{"formula": "C2H4AgN5O5", "sg": "Cc", "xc": "r²SCAN", "powder d [pm/V]": 2.41, "largest d with pump and harmonic polarised alike [pm/V]": 4.64, "Miller ratio [pm/V]": 0.365}
{"formula": "CaY3Mn4O12", "sg": "Pm", "xc": "r²SCAN+U", "mean phonon frequency [cm-1]": 330, "Debye temperature of the mean phonon frequency [K]": 634, "widest phonon gap [cm-1]": 0, "zero point energy [meV/atom]": 61.5, "isochoric specific heat at 298 K [J/(g K)]": 0.554}
{"formula": "tetragonal Cd4ZnO5", "sg": "I4, No. 79", "case": "holes in the valence band", "xc": "r²SCAN + spin-orbit coupling", "remark": "The undoped crystal's own electrons and holes change the coefficient by 10 μV/K or more up to 10¹⁹ per cm³ at 300 K, up to 10²⁰ at 600 K and up to 10²⁰ at 900 K, and the second set's often at heavier doping and lower temperature too. Those values, of which some even have their sign reversed, hang on the gap, and on giving electrons and holes the same relaxation time. r2SCAN usually makes a gap too narrow. HSE06 gives these bands a gap of 1.05 eV", "highest power factor over relaxation time (300 K) [×10¹⁰ W/(m K² s)]": 61, "highest power factor over relaxation time (600 K) [×10¹⁰ W/(m K² s)]": 110, "highest power factor over relaxation time (900 K) [×10¹⁰ W/(m K² s)]": 130}
{"formula": "orthorhombic Ca3Cu2O5", "sg": "Immm, No. 71", "case": "at 600 K", "xc": "r²SCAN", "frequency below which heat is carried (50%) [cm-1]": 115, "frequency below which heat is carried (90%) [cm-1]": 288}
{"formula": "YOF", "sg": "Pnma", "case": "electrons", "xc": "r²SCAN + spin-orbit coupling", "Seebeck coefficient at 900 K (doping 1e+18 per cm³) [μV/K]": -858, "Seebeck coefficient at 900 K (doping 1e+19 per cm³) [μV/K]": -659, "Seebeck coefficient at 900 K (doping 1e+20 per cm³) [μV/K]": -461, "Seebeck coefficient at 900 K (doping 1e+21 per cm³) [μV/K]": -262}
{"formula": "double perovskite Ba2NiMoO6", "case": "at 600 K", "xc": "r²SCAN+U", "cubic forces at classical thermal displacements percent of harmonic": 22, "four phonon percent of heat carrying phonons scattering": 14, "tunnelling percent of conductivity": 12}
{"formula": "YBiO2S", "sg": "P3m1", "xc": "r²SCAN", "remark": "signs depend on the cell's orientation", "electrons' part of the Pockels coefficient (r13) [pm/V]": -1.65, "electrons' part of the Pockels coefficient (r51) [pm/V]": -1.63, "electrons' part of the Pockels coefficient (r22) [pm/V]": -1.59, "electrons' part of the Pockels coefficient (r33) [pm/V]": 0.17}
{"formula": "chalcopyrite LiInTe2", "sg": "I-42d, No. 122", "case": "mobile electrons", "xc": "r²SCAN + spin-orbit coupling", "Seebeck coefficient at 300 K (doping 1e+18 per cm³) [μV/K]": -339, "Seebeck coefficient at 300 K (doping 1e+19 per cm³) [μV/K]": -174, "Seebeck coefficient at 300 K (doping 1e+20 per cm³) [μV/K]": -109, "Seebeck coefficient at 300 K (doping 1e+21 per cm³) [μV/K]": -62}